Within PET-OMat-S (machine-learned potential), orthorhombic BaSr2S3 (Immm, orthorhombic) is found to have an E_f of -1.94 eV/atom. Föppl-structure lithium peroxide (uniaxial strain ∥ [11-20]: -1%) was studied in r2SCAN, where its strain averaged over the two transverse directions equals 0.198 %. Within PET-OMat-S (machine-learned potential), orthorhombic Ba4AsBr5 (Immm, orthorhombic) is found to have a cell volume per atom of 41.9 Å^3/atom. Within MS0, hexagonal Hf2GaC (P63/mmc, hexagonal) is found to have a cell volume per atom of 15.9 Å^3/atom. BaNiZnF6 (P312) was studied in HSE06, where its density equals 4.468 g/cm^3, its average nearest-neighbour interatomic distance equals 2.086 Å, its unit-cell edge length a equals 5.378 Å, its c-axis lattice parameter equals 5.569 Å and its average distance from the Ni site to its 6 nearest neighbors equals 2.016 Å. tetragonal Fr2MoOI5 (I4mm, tetragonal) (-4.5% [110] uniaxial strain, lateral dimensions fixed) was studied in LAK (remark: not the ground state), where its net spin moment equals 0.11 μB per atom. Within r2SCAN, trigonal MgZn5Se2Te4 (P3m1, trigonal) is found to have a softest optical mode frequency at q = 0 (negative if unstable) of 25.20 cm⁻¹, a lattice thermal conductivity at 300 K, averaged over x, y and z of 9.209 W m-1 K-1, a phonon thermal conductivity perpendicular to the c-axis at 300 K of 10.39 W m-1 K-1 and an isotropic average of the lattice thermal conductivity tensor at 300 K in the absence of isotopic disorder of 9.586 W m-1 K-1. Within HISS, Eu4PtPd (C2/m) is found to have a cell volume per atom of 38.5 Å^3/atom.